Computed values

compound & system & method & remark & isotropic ¹⁷⁵Lu hyperfine coupling a [MHz] & axial ¹⁷⁵Lu hyperfine coupling b (A∥ = a + 2b) [MHz] \\
\hline
ferroelectric orthorhombic HfO$_2$ & Lu$_{\mathrm{Hf}}$ defect, charge 0, spin 1/2, about C1 symmetry, nucleus: Lu with 7 O at 2.13 to 2.43 Å, part of the defect, 4.66 Å from the atom with the most spin & DD-PBE0 on HSE06 geometries & a lower, rearranged state exists; the defect's images may have set the spin's place; the electron may be partly the host's own; the isotropic part lacks core polarization & -2.51 & 9.24 \\